Task: estimate the r2SCAN+rVV10 result for the reaction O-H* + BCl3 + NH3 → O-BCl2* + NH3·HCl (first ligand exchange) on α-cristobalite SiO2(101) at a hydroxyl coverage of 4.9 nm⁻² (one OH per silanol Si) (simulation cell of area 1.63 nm²) (remark: the saddle covers only a later part of the step).
Answer: zero-point correction to the activation barrier (from the start of the path) -0.01 eV and zero-point correction to ETS − E(separated reactants) 0.19 eV